Simulation summary

Crystal; Space group; measured; Method; Remark; Magnetization M [μ_B/atom]
silver chromium oxide (Ag2CrO4); Pnma, no. 62; -; r2SCAN+rVV10; -; 0.00
AgSnON; Pmc2_1, no. 26; -; HSE06; -; 0.00
Ba-Ca-Zn compound BaCaZn; P4/nmm, no. 129; -; r2SCAN+rVV10; the magnetic order is undecided; 0.02
GeNb5Se8; C2/m, no. 12; -; r2SCAN; -; 0.00
murdochite-type Mg6MnO8; -; -; r2SCAN; -; 0.00
SnBi; I-4m2; -; r2SCAN+rVV10; -; 0.00
Zn4OSe3; P-43m; -; r2SCAN; -; 0.00
Zr-Pd-Cd compound Zr2Pd3Cd; P4mm, no. 99; -; r2SCAN; -; 0.00
ordered Hf0.5Zr0.5C; P4/mmm, no. 123; -; r2SCAN+rVV10; -; 0.00
palladium tin arsenide (PdSnAs); P2_1/c, no. 14; -; r2SCAN; -; 0.00
Hf5Ru3; P4/mmm; -; r2SCAN; -; 0.00
copper magnesium aluminum selenide (CuMg2AlSe4); Pmn2_1, no. 31; -; r2SCAN+rVV10; -; 0.00
palladium vanadium oxide (PdV2O6); P-1, no. 2; -; r2SCAN+U; -; 0.00
rubidium chromium oxide (Rb2CrO3); P2_1/m, no. 11; -; r2SCAN+U; -; 0.00
CdSe; P63mc; -; HSE06; -; 0.00
ordered Mg0.25Cd0.25Zn0.5O; Pmn2_1, no. 31; -; r2SCAN; -; 0.00
barium copper phosphide (BaCu8P4); I4/m, no. 87; -; r2SCAN; -; 0.00
Ba4LaO(BO3)3; Cm, no. 8; -; r2SCAN; -; 0.00
1T-GeS2; P-3m1; -; HSE06+D3; -; 0.00
manganese iron silicide (MnFeSi2); Fm-3m, no. 225; -; r2SCAN; -; 0.12
lithium bismuth oxide (Li3BiO4); P2/c, no. 13; -; r2SCAN; -; 0.00
cadmium manganese telluride (Cd3MnTe4); Pmm2, no. 25; -; r2SCAN+rVV10; -; 0.00
cesium dysprosium beryllium telluride (CsDyBeTe3); Cmcm, no. 63; -; r2SCAN+rVV10; 4f moments left out; 0.00
Bi2NiMnO6; C2/c; Bi2NiMnO6 (monoclinic double perovskite, C2): saturation moment per atom 0.41 μB (ceramic, 5 K, magnetic hysteresis loop); r2SCAN+U; -; 0.50